{"compound": "Y2ScAl2", "space_group": "P4/mbm", "method": "DFT (r2SCAN)", "unscreened plasma frequency [eV]": 2.13, "RMS Fermi velocity [×10⁵ m/s]": 2.33, "product of resistivity and mean free path [×10⁻¹⁶ Ω m²]": 27.3, "lowest free-carrier plasma energy [eV]": 1.95, "maximum plasma frequency [eV]": 2.46, "ρλ product along the best axis [×10⁻¹⁶ Ω m²]": 20.0}
{"compound": "RbBiBeS₃", "space_group": "P2₁/m", "method": "r2SCAN + SOC", "r2SCAN Eg w/ SOC [eV]": 1.69}
{"compound": "K₂RuO₂F₄", "space_group": "C2/m", "method": "DFT (r2SCAN)", "cell volume per atom [Å³/atom]": 14.6}
{"compound": "CoMn2RuN4", "space_group": "P1", "method": "DFT (r2SCAN)", "bulk elastic modulus [GPa]": 119}
{"compound": "Sc₄Rh₂CuIn", "space_group": "R3̄m", "method": "DFT (r2SCAN)", "DOS(EF) [per eV per atom]": 0.55}
{"compound": "C₁₄H₁₁NO₄", "space_group": "C2/c", "method": "hybrid DFT (HSE06)", "calculated Eg (direct) [eV]": 2.89, "calculated fundamental gap including spin–orbit effects [eV]": 2.89}
{"compound": "Dy₅Mo₂O₁₂", "space_group": "C2", "method": "r2SCAN+U", "electron effective mass at 4° from the a axis [m_e]": 1.9, "electron effective mass along [010] [m_e]": 3.0, "effective mass of electrons at an angle of 4° to the normal of the ab plane [m_e]": 9.3}
{"compound": "SrNiPdIn5", "space_group": "Imm2", "method": "DFT (r2SCAN)", "volume-normalized absorption cross section of a small nanosphere in water (400–700 nm) [μm²/μm³]": 17, "volume-normalized absorption cross section of a small nanosphere in water (700–1350 nm) [μm²/μm³]": 4.0}
{"compound": "Ba₆Bi₂SbAs", "space_group": "P2₁/c", "method": "r2SCAN+rVV10", "electron DOS effective mass [m_e]": 0.21, "electron effective density of states (Nc) at 300 K [per cm³]": 2.4e+18, "CB1–CB2 separation [eV]": 0.57, "effective mass of a hole (m*h) [m_e]": 3.3, "valence-band density-of-states effective mass [m_e]": 6.5, "effective valence band density of states (300 K) [per cm³]": 4.2e+20}
{"compound": "kotoite-type Ni₃(BO₃)₂", "method": "r2SCAN+U", "first-order pressure coefficient of the electronic gap [meV/GPa]": 10.2, "calculated ∂Eg/∂(ln V) [eV]": -1.70, "calculated direct band gap deformation potential ∂Eg,dir/∂ln V [eV]": -1.98, "volume scaling exponent of the magnetic moment": 0.04, "K [GPa]": 166}
{"compound": "Y2PdSn2", "space_group": "C2/m", "method": "DFT (r2SCAN)", "total magnetic moment per atom [μ_B/atom]": 0.10}
{"compound": "LiMoO₂(AsO₄)", "space_group": "P2₁", "method": "DFT (r2SCAN)", "occupation n_4d per Mo atom": 3.4, "band center ε_4d − E_VBM of occupied Mo states [eV]": -4.07, "occupation n_4s per As atom": 0.5, "band center ε_4s − E_VBM of occupied As states [eV]": -8.71, "occupation n_4p per As atom": 1.1, "band center ε_4p − E_VBM of occupied As states [eV]": -4.84}